Q: What does DFT-r2SCAN give for Fe6PdPt (Cmmm)?
A: The total DOS at the Fermi energy calculated with SOC is 0.65 per eV per atom.

Q: What does DFT-r2SCAN give for ordered PbZr0.6Ti0.4O3 (Cmm2)?
A: The Vzz(Ti) is 1.96 ×10²¹ V/m², the η of the EFG at Ti is 0.26, the Ti quadrupolar coupling magnitude is 11.7 MHz and the highest nuclear quadrupole resonance frequency of titanium is 2.49 MHz.

Q: What does DFT-r2SCAN give for BaTe4O9 (C2/c)?
A: The K/G is 1.83, the compressional wave velocity is 3.27 km s⁻¹, the vt is 1.84 km s⁻¹, the mean sound velocity vm is 2.05 km s⁻¹, the T_Debye is 236 K and the amorphous limit of the lattice thermal conductivity is 0.58 W/(m K).

Q: What does r2SCAN+rVV10 give for Sr2GeSb2 (P21/c)?
A: The second-order elastic constant C46 is -3.1 GPa.

Task: estimate the DFT-r2SCAN result for SnAu4Sc5 (P4/mmm).
Answer: average Sc Bader charge 1.59 e, average Au Bader charge -1.67 e and average Sn Bader charge -1.29 e

Q: What does r2SCAN+rVV10 give for K5RbTe3 (C2/c)?
A: The mean atoms-in-molecules (AIM) basin volume for Rb is 32.4 Å^3, the mean atoms-in-molecules (AIM) basin volume for K is 25.8 Å^3 and the mean atoms-in-molecules (AIM) basin volume for Te is 71.4 Å^3.

Task: estimate the DFT-r2SCAN result for Al2AuMn (P4/mmm).
Answer: computed band gap in the presence of spin-orbit coupling 0.00 eV

Q: What does DFT-r2SCAN give for Sb3O4F (P21/c)?
A: The second-order elastic constant C11 is 70.1 GPa, the second-order elastic constant C12 is 16.2 GPa, the second-order elastic constant C13 is 6.5 GPa, the second-order elastic constant C22 is 33.6 GPa, the second-order elastic constant C23 is 11.9 GPa and the second-order elastic constant C33 is 57.2 GPa.

Task: estimate the DFT-r2SCAN result for Al2(HPO3)3 (aluminum phosphite) (P63/m).
Answer: bulk modulus 38 GPa

Q: What does DFT-r2SCAN give for In2Cu2Mg (Pmmn)?
A: The formation energy per atom is -0.11 eV atom⁻¹.

Q: What does r2SCAN+rVV10 give for Bi4SnLa2 (I4/mmm)?
A: The plasma energy is 5.39 eV, the rms band velocity at the Fermi level is 7.86 ×10⁵ m/s, the λ × ρ0 is 14.6 ×10⁻¹⁶ Ω m², the smallest intraband plasma frequency is 3.94 eV, the max. plasma freq. is 5.98 eV and the product of bulk resistivity and mean free path (ρ0λ) along the optimal axis is 12.0 ×10⁻¹⁶ Ω m².

Task: estimate the r2SCAN+rVV10 result for KIn2Sn2Br7 (Imm2).
Answer: electron density-of-states effective mass 1.3 mₑ, CB effective density of states at 300 K 3.7e+19 per cm³, ΔE to next CB 0.02 eV, mh* 0.49 mₑ, density of states effective mass of holes 2.4 mₑ and Nv at 300 K 9.4e+19 per cm³